r2SCAN+U gives the barium iron ruthenium oxide Ba₄FeRuO₈ (Cmmm) a magnetic moment of 0.00 μB/atom.